First-principles data

## GeF$_4$ (I-43m), under 2 GPa
r2SCAN+D3(BJ) results
remark: doubtful: two programs disagree under rVV10
lowest optical phonon at the zone centre (negative if imaginary): 172.0 cm⁻¹

## Ir$_3$Pb$_2$Al (P4/mmm), in the Ir$_3$Ga$_2$Al lattice
GGA-PBEsol results
lowest optical phonon at the zone centre (negative if imaginary): 90.91 cm⁻¹

## TiTaAl (P6$_3$/mmc)
GGA-PBEsol results
lowest optical phonon at the zone centre (negative if imaginary): 117.8 cm⁻¹
resistivity from phonons at 300 K (in the basal plane): 31.78 μΩ cm
resistivity from phonons at 300 K (along c): 22.48 μΩ cm
electron-phonon coupling constant λ: 0.209
electrons' mean free path at 300 K: 8.747 nm

## GdGaO$_3$ (R-3c), in the GdAlO$_3$ lattice
GGA-PBEsol results
lowest optical phonon at the zone centre (negative if imaginary): -68.64 cm⁻¹